| Formula | Symmetry | Theory | Remark | Result |
|---|---|---|---|---|
| SnAg3 | Pmm2 | hybrid DFT (HSE06) | doubtful | mean Fermi velocity 10.38 10⁵ m/s |
| In2Rh | P4/mmm | r2SCAN-L | - | mean Fermi velocity 6.934 10⁵ m/s; energy relative to the I4/mcm structure 2.56 meV/atom |
| Pt3Ir | P4/mmm | DFT (r2SCAN) | - | mean Fermi velocity 3.477 10⁵ m/s; shear modulus (Hill average) 85.17 GPa; Young's modulus (Hill average) 233.0 GPa; elastic constant C11 394.5 GPa; elastic constant C12 236.4 GPa; elastic constant C13 252.2 GPa |
| GaIr2Mg | P4/mmm | TM | doubtful | mean Fermi velocity 8.908 10⁵ m/s |
| Ti2CS | R3m | DFT-PBEsol | - | mean Fermi velocity 3.276 10⁵ m/s; Drude plasma energy (mean over directions) 1.547 eV; Drude plasma energy (in the basal plane) 1.680 eV; Drude plasma energy (along c) 1.239 eV; resistivity times mean free path, ρλ (mean over directions) 73.60 10⁻¹⁶ Ω m²; resistivity times mean free path, ρλ (in the basal plane) 61.21 10⁻¹⁶ Ω m² |
| SnAuAs | P3m1 | DFT (LDA) | doubtful | mean Fermi velocity 9.929 10⁵ m/s |
| ZnNb2Sc | P4/mmm | HISS | doubtful | mean Fermi velocity 3.551 10⁵ m/s |
| CuAg2Pd | I4/mmm | DFT (LDA) | doubtful | mean Fermi velocity 10.02 10⁵ m/s |